First-principles data

| formula | symmetry | system | method | remark | result |
|---|---|---|---|---|---|
| trigonal ordered Cd$_{0.5}$Zn$_{0.5}$S$_{0.75}$Se$_{0.25}$ | P3m1 | neutral $\mathrm{Xe_{i}}$ defect, calculated in a cell of 32 atoms | DFT-PBEsol | - | calculated gap between filled and empty levels 0.071 eV |
| hexagonal AlNbZrC | P-6m2 | (11-20) face, 6.3 Å slab | DFT-PBEsol | - | calculated band gap 0.00 eV |
| MoSi2-type AlAu$_{2}$ | - | $\mathrm{Sb_{Al}}$ defect, 1 of 9 replaced | DFT-r2SCAN | doubtful: it includes the strain energy of another functional's geometry | substitution energy 1.97 eV |
| monoclinic FeRbSe$_{2}$ | C2/c | neutral $\mathrm{V_{Rb}}$ defect, 32-atom host supercell, chemical potentials taken from the elemental phases | DFT (LDA) | doubtful: it includes the strain energy of another functional's geometry | formation energy 3.06 eV |
| Y4AgAl3 | P4/mmm | - | DFT-r2SCAN | - | density of states within about 0.2 eV of the Fermi level 0.553 states/eV per atom |
| tetragonal ADA (H$_{6}$AsNO$_{4}$) | - | $\mathrm{Si_{As}}$ defect, 1 of 4 replaced | AM05 | doubtful: it includes the strain energy of another functional's geometry | substitution energy -2.35 eV |
| Sr4RhAg2 | C2/m | (110) surface, 13.2 Å film | HSE12 | - | work function 2.61 eV |
| TlSe-type In$_{0.5}$Ga$_{0.5}$Se | - | (100) face, 4.1 Å slab | r2SCAN+SOC | - | electron affinity 5.31 eV |